{"compound": "SnCrRbSe4", "space_group": "P1", "method": "MGGAC", "largest spin moment on one atom [μB]": 3.117}
{"compound": "Ti3Cu2O8", "space_group": "C2/m", "method": "TASK", "largest spin moment on one atom [μB]": 0.659}
{"compound": "Cr5RbS8", "space_group": "C2/m", "system": "+1.5% biaxial strain in the (001) plane, other dimensions held", "method": "HSE06", "largest spin moment on one atom [μB]": 3.106}
{"compound": "MnLi2SiSe4", "space_group": "I-42m", "method": "r2SCANh", "largest spin moment on one atom [μB]": 4.488}
{"compound": "IrRuMoO6", "space_group": "P3m1", "system": "-3.6% biaxial strain in the (0001) plane", "method": "HSE06", "remark": "doubtful: the cells may be in different spin or electronic states, so their differences needn't come from the stated change", "largest spin moment on one atom [μB]": 1.680}
{"compound": "MnUBa2S6", "space_group": "Fm-3m", "system": "+1% uniaxial strain along [110]", "method": "HSE06", "largest spin moment on one atom [μB]": 4.222}
{"compound": "gadolinium orthovanadate", "space_group": "I41/amd", "system": "+1.5% biaxial strain in the (100) plane", "method": "r2SCAN", "largest spin moment on one atom [μB]": 6.752, "energy relative to the unstrained cell [meV/atom]": 5.567, "mean in-plane stress, positive in tension [GPa]": 4.510}
{"compound": "FeYKCl6", "space_group": "P312", "method": "PBEsol+SOC", "largest spin moment on one atom [μB]": 3.483, "largest orbital moment on one atom, in size [μB]": 0.381}